DFT results

## La₂MgIn₈ in P4/mmm, No. 123, (100) face, terminated by 5 In, with La₂MgIn₃ beneath and, on the other side, La₂MgIn₃-terminated, with 5 In beneath
r2SCAN meta-GGA results
surface energy averaged over both terminations: 0.73 J/m^2
mean surface stress (fxx + fyy)/2 (tension positive): 1.3 N/m

## Sc₄PdAg₃ in P4/mmm, No. 123, (100) face, terminated by 2 Ag (out of PdAg₃), with 4 Sc beneath and, on the other side, terminated by PdAg (out of PdAg₃), with 4 Sc beneath
r2SCAN meta-GGA results
surface energy averaged over both terminations: 1.45 J/m^2
mean surface stress (fxx + fyy)/2 (tension positive): 1.1 N/m

## catamarcaite (Cu₆GeWS₈), (10-11) face, terminated by 2 S, with Cu beneath and, on the other side, terminated by 4 S, with Cu₂S₂ beneath
r2SCAN meta-GGA results
surface energy averaged over both terminations: 0.52 J/m^2
energy of filled surface states above the top of the valence band: 0.54 eV
lowest empty surface level below the bottom of the conduction band: 0.20 eV
mean surface stress (fxx + fyy)/2 (tension positive): -0.6 N/m

## Heusler Co₂HfGa, (111) face, Hf-terminated, with Co beneath and, on the other side, Co-terminated, with Ga beneath
r2SCAN meta-GGA results
surface energy averaged over both terminations: 2.49 J/m^2
mean surface stress (fxx + fyy)/2 (tension positive): 3.2 N/m

## CdIn₄Sb₄Se in R3m, No. 160, (10-11) face, In-terminated, with Se beneath and, on the other side, Sb-terminated, with In, Sb and In beneath
r2SCAN+rVV10 results
surface energy averaged over both terminations: 0.64 J/m^2
mean surface stress (fxx + fyy)/2 (tension positive): 0.3 N/m

## Sr₃EuRhO₆ in R-3c, No. 167, (10-11) face, O-terminated, with SrEu beneath and, on the other side, Sr-terminated, with O beneath
r2SCAN meta-GGA results
surface energy averaged over both terminations: 1.29 J/m^2
mean surface stress (fxx + fyy)/2 (tension positive): 0.5 N/m

## Ca₂NbMoO₆ in C2/m, No. 12, (11-1) face, CaO-terminated, with CaO beneath and, on the other side, O-terminated, with NbMoO₂ beneath
r2SCAN+U results
surface energy averaged over both terminations: 1.33 J/m^2
energy of filled surface states above the top of the valence band: 0.45 eV
lowest empty surface level below the bottom of the conduction band: 0.11 eV
mean surface stress (fxx + fyy)/2 (tension positive): 0.4 N/m

## Zr₂TiC₃ in P-3m1, No. 164, (10-11) face, Zr-terminated, with C and Zr beneath and, on the other side, C-terminated, with Ti beneath
r2SCAN meta-GGA results
surface energy averaged over both terminations: 2.39 J/m^2
mean surface stress (fxx + fyy)/2 (tension positive): 0.1 N/m

## CuIn in P6/mmm, No. 191, (10-10) face, In-terminated, with 2 Cu beneath and, on the other side, CuIn-terminated, with In beneath
r2SCAN meta-GGA results
surface energy averaged over both terminations: 0.94 J/m^2
mean surface stress (fxx + fyy)/2 (tension positive): 1.0 N/m

## Zr₅AlSb₃ in P6₃/mcm, No. 193, (0001) face, Zr₃Sb₃-terminated, with Zr₂Al beneath and, on the other side, Zr₂Al-terminated, with Zr₃Sb₃ beneath
r2SCAN meta-GGA results
surface energy averaged over both terminations: 1.54 J/m^2
mean surface stress (fxx + fyy)/2 (tension positive): 1.8 N/m

## Zn₂GaCr₃Te₈ in R-3m, No. 166, (10-11) face, Cr-terminated, with Zn beneath and, on the other side, Zn-terminated, with 3 Te beneath
r2SCAN+rVV10 results
surface energy averaged over both terminations: 0.74 J/m^2
mean surface stress (fxx + fyy)/2 (tension positive): -0.1 N/m

## Sc₄SiS₂ in Cmcm, No. 63, (001) face, Sc-terminated, with S, Sc and S beneath and, on the other side, ScSi-terminated, with Sc beneath
r2SCAN meta-GGA results
surface energy averaged over both terminations: 1.39 J/m^2
mean surface stress (fxx + fyy)/2 (tension positive): 0.4 N/m

## LaTiNbIr₂ in I-4m2, No. 119, (001) face, Ir-terminated, with TiNb beneath and, on the other side, La-terminated, with Ir beneath
r2SCAN meta-GGA results
surface energy averaged over both terminations: 1.59 J/m^2
mean surface stress (fxx + fyy)/2 (tension positive): 1.2 N/m

## LaMnCuGe2 in I-4m2, (001) surface, ending in half a plane of La over Ge
r2SCAN meta-GGA results
surface energy averaged over both terminations: 1.24 J/m^2
mean surface stress (fxx + fyy)/2 (tension positive): 0.5 N/m

## SrCa₃Mg₈ in R3m, No. 160, (0001) face, terminated by 3 Mg, with Ca, Mg, Ca, 3 Mg and Ca beneath and, on the other side, Sr-terminated, with Mg beneath
r2SCAN meta-GGA results
surface energy averaged over both terminations: 0.69 J/m^2
mean surface stress (fxx + fyy)/2 (tension positive): 0.5 N/m

## Mn₂TiV₃(PO₄)₆ in R3, No. 146, (10-11) face, V-terminated, with O and O beneath and, on the other side, O-terminated, with O and PO beneath
r2SCAN meta-GGA results
surface energy averaged over both terminations: 1.27 J/m^2
mean surface stress (fxx + fyy)/2 (tension positive): 0.2 N/m